Calculated properties

At the ωB97X-D3(BJ) level, the reactant complex of the gas-phase protolysis Ir(acac)(CO)2 + HCOOH → Ir(HCOO)(CO)2 + Hacac (singlet; Hacac: acetylacetone (enol), acac: acetylacetonate) shows a r_Ir–O (bond cleaved in the reaction) of 2.04 Å, a MBO of the Ir–O bond that breaks in the reaction of 0.87, a r_H–O (bond cleaved in the reaction) of 0.99 Å, a MBO of the H–O bond that breaks in the reaction of 0.91, a distance between the Ir and O atoms that become bonded in the reaction of 3.89 Å and a bond order (Mayer) of the Ir–O bond formed on going from reactants to products of 0.00. At the ωB97X-D3(BJ) level, gaseous IrO2H (name: hydridodioxoiridium) shows a distance from central Ir to ligand O of 1.669 Å, an Ir–H distance of 1.581 Å, a H–Ir–O valence angle of 106 deg and an O-Ir-O bond angle of 148 deg.